First-principles data

Q: What does MS1 give for the point defect Pb_{Sb} (8-fold site) in YbMnSb2 (P4/nmm, no. 129) (1 out of 16) (remark: doubtful; 4f moments left out)?
A: The net spin magnetisation per cell is 1.927 Bohr magnetons and the largest atomic spin magnetic moment is 3.979 Bohr magnetons.

Q: What does HSE06 give for a 2D sheet of MnSnS4 (P2/m, no. 10) (1L)?
A: The calculated E_gap is 0.87 eV.

Task: estimate the SCAN+rVV10 result for ordered AlP0.25As0.75 (11-20) (P3m1, no. 156) (4.0 Å thick film).
Answer: calculated E_gap 2.34 eV

Q: What does HSE06+D3 give for HgGaTeI (P3m1)?
A: The calculated E_gap is 1.56 eV.

Q: What does PBEsol give for rock-salt gallium telluride (001) (Fm-3m, no. 225) (14.5 Å thick film)?
A: The average DOS within approximately ±0.2 eV of the Fermi level is 0.463 states/eV per atom.

In the lab, Ta (Im-3m) shows a work function of 4 eV.
Task: estimate the LDA result for body-centered cubic tantalum (311) (5.4 Å thick film).
Answer: work function 4.06 eV

Task: estimate the PBEsol result for WIr8 (I4/mmm, no. 139).
Answer: C33 622.7 GPa, C44 284.8 GPa, Poisson's ratio (Voigt–Reuss–Hill average) 0.242, v_L (polycrystal) 5.575 km/s, polycrystalline transverse sound velocity 3.252 km/s and θ_D^el 443.6 K

Task: estimate the LDA result for ScPdNi4 (F-43m) (remark: doubtful: it includes the strain energy of another functional's geometry).
Answer: formation enthalpy -0.40 eV/atom

Q: What does PET-OMat-S (machine-learned potential) give for La2RhCo3As4 (P-4m2, no. 115)?
A: The formation enthalpy is -0.82 eV/atom.

Task: estimate the r²SCAN result for the point defect H_{O} (site 1 of 4) in monoclinic barium orthotitanate (1 out of 16).
Answer: net spin magnetisation per cell 1 Bohr magnetons and largest atomic spin magnetic moment 0.368 Bohr magnetons

Task: estimate the SOGGA result for Fe2CoPt3Ni2 (Pmmm, no. 47).
Answer: average DOS within approximately ±0.4 eV of the Fermi level 0.822 states/eV per atom, spin polarisation of the electronic states near the Fermi level -41.13 % and largest atomic spin magnetic moment 3.040 Bohr magnetons

Q: What does r²SCAN+SOC give for YRh2GaSi (P4/nmm, no. 129)?
A: The average DOS within approximately ±0.4 eV of the Fermi level is 0.542 states/eV per atom.

Q: What does LDA give for Ti2ZnGa (P4/mmm, no. 123)?
A: The average DOS within approximately ±0.4 eV of the Fermi level is 0.868 states/eV per atom.

Q: What does r²SCAN give for NbCr (Pm-3m, no. 221)?
A: The cell parameter a is 3.086 angstrom, the calculated density is 8.189 g/cm³, the average nearest-neighbor distance ⟨d_NN⟩ is 2.672 angstrom and the shortest interatomic distance d_min is 2.672 angstrom.

Q: What does r²SCAN give for Ba6PdAg5 (Cmmm, no. 65)?
A: The average DOS within approximately ±0.4 eV of the Fermi level is 0.766 states/eV per atom.

Task: estimate the r²SCAN result for BaZn2AlGe (100) (I4mm, no. 107) (13.3 Å thick film).
Answer: calculated E_gap 0.00 eV